Task: estimate the r2SCAN result for Sc at the Σ3 (111)[1-10] symmetric tilt grain boundary in bcc Mo (substituting for Mo, 1.45 solute atoms per nm²).
Answer: minimum Sc-Mo internuclear distance 2.91 Å, Bader charge on the scandium solute 1.46 e and segregation-induced normal expansion of the grain boundary, relative to the undecorated boundary 0.10 Å